Computed values

With r2SCAN+rVV10, we obtain for the band of the Hf-N stretch of N bonded to two C and Hf (mixed with the rock of CH3 bonded to N; 3 modes per cell) at the reacting site after the step O-H* + Hf(NEtMe)4 → O-Hf(NEtMe)3* + HNEtMe on OH/H-terminated Si(100)-(2×1) (one of each per dimer, all OH on the same side of the dimer row) (cell area 1.2 nm²) (remark: not checked against measurements; this method's intensities are noisy on Si and Ge, and weak ones by twofold or more; the product may have lower forms) an infrared intensity (per cell, field normal to the surface) of 2.6 km/mol. With r²SCAN, we obtain for Mo_Al in YAG (YAG) (Ia-3d, no. 230) (substitutional site 16a, coordination number 6 with O ligands, mean bond length at the site 1.92 Å) (remark: the spin is unsure) a local moment on the Mo atom (charge 0, in its PAW sphere) of 2.53 μB.